Simulation summary

formula, space group, theory, calculated bandgap energy [eV]
Al₃CuRh₄, "Pmmm, No. 47", optB88-vdW, 0.00